First-principles data

ScFe6Ge6 (scandium iron germanide) (space group P6/mmm); r2SCAN+DMFT at 600 K with a fixed double counting, paramagnetic, with an assumed rate for phonons; DMFT resistivity at 600 K 111 μΩ cm
chalcopyrite silver aluminum selenide (space group I-42d); an optimally tuned hybrid (PBE-based); optimally tuned α_SR 35.4 %; second central moment of the Wannier function used in the tuning procedure 2.34 Å²
Fe4O5 (iron oxide) (space group I4/m); harmonic phonons (r2SCAN+U, with PBEsol+U's Born charges); r2SCAN+U frequency of the lowest zone-center optical mode (imaginary reported as negative) 84 cm-1; highest zone-centre mode frequency from r²SCAN+U, neglecting LO–TO splitting 548 cm-1; lowest vibrational frequency among modes that double the unit cell (r2SCAN with Hubbard U, negative for an unstable mode) -309 cm-1; largest imaginary phonon frequency (r2SCAN+U, reported as negative, 0 if none) -309 cm-1; maximum phonon frequency (r2SCAN+U) 600 cm-1
Li2Ca6Zn intermetallic (space group Fmmm); r2SCAN meta-GGA; magnetization M 0.00 μB/atom